crystal & space group & theory & mean atomic volume [Å³/atom] \\
\hline
CaPbHf2O6 & Pmm2 & DFT-PBEsol & 13.8 \\